Simulation summary

| Crystal | System | Theory | Remark | Result |
|---|---|---|---|---|
| otherwise hydrogen-covered silicon (110) face | band of the Si-H stretch of SiH bonded to three Si (4 modes per cell) beside the reacting site before the step SnCl4(g) → SnCl3* + Cl* (at two bonded surface atoms (bare Si and bare Si)), cell area 1.3 nm² | rev-vdW-DF2 | - | average interatomic distance in the bonds that stretch 1.508 Å |
| amorphous In-Ga-Zn oxide (In:Ga:Zn = 2:1:3) | Ga atom (with a share of the trapped electrons; neighbours O at 1.83, 1.94 and 1.98 Å; nearest metal In at 2.72 Å; 3.02 Å from the defect) at an O vacancy (charge 0; the missing O was bonded to 2 In, 1 Ga and 1 Zn; nearest metals In at 2.3 Å, In at 2.4 Å, Zn at 2.5 Å, Ga at 3.0 Å and Zn at 3.2 Å) | LAK on r²SCAN geometries | such values missed their lab check; a learned potential made the glass | ⁷¹Ga C_Q 26.1 MHz; quadrupolar asymmetry 0.78 |
| the reaction AlH(CH3)2* → AlH(CH3)* + CH3* on Al/Ru-terminated RuAl(110) | - | harmonic transition-state theory on RPBE//rev-vdW-DF2 | it probably has a faster way to split; the saddle is mainly another motion than the bond's breaking | log10 of the forward rate coefficient in s⁻¹ at 200 °C 12.0; log10 of the forward rate coefficient in s⁻¹ at 300 °C 12.1; log10 of the forward rate coefficient in s⁻¹ at 400 °C 12.2; log10 of the reverse rate coefficient in s⁻¹ per surface site at 300 °C, for unit coverages of the reacting species 9.3; log10 of the reactive sticking coefficient at 300 °C 0.0 |
| α-Al<sub>2</sub>O<sub>3</sub> | Hg<sub>Al</sub> defect, charge +1, spin 1, about C3 symmetry, nucleus: Al with 6 O at 1.83 to 2.03 Å, 2.82 Å from the atom with the most spin | HSE06 hybrid DFT | the isotropic part lacks core polarization | smallest-magnitude principal value of the ²⁷Al hyperfine tensor -5.10 MHz; intermediate-magnitude principal value of the ²⁷Al hyperfine tensor -5.79 MHz; principal ²⁷Al hyperfine coupling of largest magnitude -5.79 MHz |
| hydroxylated α-cristobalite SiO<sub>2</sub>(101) (single silanols, 4.9 OH/nm²) | reaction O-SiHCl2* + N2O → O-SiCl2(OH)* + N2 (oxidant's insertion; following O-H* + SiHCl3 → O-SiHCl2* + HCl; the grafted Si is bonded to one O of the surface), 1.63 nm² supercell | r²SCAN+rVV10 | - | vibrational zero-point contribution to the energy barrier from the adsorbed state -0.10 eV; ΔE<sub>ZPE</sub> of the TS, referenced to infinitely separated reactants -0.08 eV; change in zero-point energy upon adsorption, before any reaction 0.02 eV; zero-point vibrational energy (ZPVE) correction to the energy of reaction, from separated reactants to separated products -0.01 eV |
| vitreous Hf<sub>2</sub>Si<sub>2</sub>O<sub>5</sub>N<sub>2</sub> | reaction Hf-O + H2 → Hf-H + H-O of one molecule with one Hf-O bond, for one 2.21 Å Hf–O bond chosen for its low-energy transition state, attacked Hf coordinated by 6 O, leaving O by 3 Hf, Hf–O–Hf angles 99° and 137° to that bond | rev-vdW-DF2 on r²SCAN+rVV10 geometries | not checked against measurements; a learned potential made the glass; the search is unsure in glasses with a metal | reactant complex energy with respect to the isolated molecule and the empty glass -0.16 eV |
| bare monoclinic HfO2(001) | F atom (bonded to Si) of intact adsorbed SiF4, coverage 0.95 per nm² | PBEsol ΔSCF on r²SCAN+rVV10 geometries | its lab check passed, but had no case like this; the surface is metastable, as it has a lower form; at best metastable, as a reacted form is lower; a bond of the surface opens | F 1s BE (vs. E<sub>vac</sub> of the adsorbate-free surface, one-point calibration to experiment) 692.74 eV |
| single In adatom at a close-packed step on the Ir(100) surface | - | RPBE | the same calculation in r2SCAN+rVV10 missed its lab check on metal adatoms | energy change on adsorbing a free atom at the step's foot (negative if bound) -3.750 eV |